hydroxylated (-111) surface of monoclinic HfO2 with 2.3 terminal OH/nm² and 2.3 bridging OH/nm², band of the O-H stretch of OH bonded to Hf (one mode per cell) at the reacting site before the step O-H* + SiH3(NSi2H6) → O-SiH3* + disilazane, cell area 1.3 nm²; rev-vdW-DF2 (remark: such values missed their lab check in r2SCAN+rVV10); harmonic frequency 3684 cm^-1